We ran PBEsol on substitutional Ag (Ag_Au) in Au (No. 229) (on 1 of 32 sublattice sites) (remark: doubtful) and found that its mean density of states in a window of roughly ±0.4 eV centred on E_F is 0.257 states/eV per atom.